{"formula": "a free-standing (11-20) film of 10 cation layers cut from wurtzite (P63mc) ZnO", "case": "with 4 H2O taken up on each face per 29 Å² cell", "xc": "LDA on r2SCAN+rVV10 geometries", "remark": "not checked against measurements", "energy with respect to bulk wurtzite (P63mc) and gas-phase H2O at 0 K [meV per cation]": -286.5}
{"formula": "free-standing (110) film of 10 cation layers cut from zinc blende (F-43m) AlN", "case": "5 H2O adsorbed per side per 54 Å², (2×2) surface unit cell, indices of the 4.4 × 4.4 × 4.4 Å bulk cell", "xc": "LDA on r2SCAN+rVV10 geometries", "remark": "not checked against measurements", "energy with respect to bulk wurtzite (P63mc) and gas-phase H2O at 0 K [meV per cation]": -263.4, "energy of the crystal that it was cut from relative to the bulk wurtzite (P63mc) phase [meV per cation]": 45.3}